Calculated properties

## GeSi<sub>7</sub> (space group P-43m)
an optimally tuned hybrid (PBE-based, with a spin-orbit correction) results
calculated excess of the least direct gap over the band gap, by the optimally tuned hybrid: 0.00 eV